{"compound": "AlSb", "system": "+1.6% biaxial strain in the (001) plane, other dimensions held", "method": "PBEsol+D3(BJ)-ATM", "total energy per atom referenced to zero strain [meV atom⁻¹]": 5.623, "mean in-plane stress (negative in compression) [GPa]": 1.921}
{"compound": "Ag3CuIn8", "space_group": "C222", "system": "-4.5% biaxial strain in the (001) plane, other dimensions held", "method": "PBE", "computed band gap Eg [eV]": 0.00}